First-principles data

harmonic transition-state theory on r²SCAN+rVV10//rev-vdW-DF2 predicts that the reaction Rh(cyclo[CH2CHCHCHCHCH])(EtCp)* → Rh(EtCp)* + cyclo[CH2CHCHCHCHCH]* on Rh(211) (remark: the same calculation in rev-vdW-DF2 missed its lab check on barriers; the slab's lower magnetic state isn't used) has a log₁₀(k_−1/s⁻¹), reverse step, per site with θ = 1 for each reacting adsorbate, T = 300 °C of 6.2.
harmonic transition-state theory on optB88-vdW//rev-vdW-DF2 gives the bond scission of adsorbed SiH₃SiHSiH₃ that gives SiH₃SiH* and SiH₃* on the Si-terminated (101̄2) surface of TaSi₂ (remark: the same calculation in rev-vdW-DF2 missed its lab check on barriers; the saddle has no imaginary mode on a rigid slab; the saddle is mainly another motion than the bond's breaking; further bonds break past the saddle) a log₁₀(k_−1/s⁻¹), reverse step, per site with θ = 1 for each reacting adsorbate, T = 300 °C of 5.2.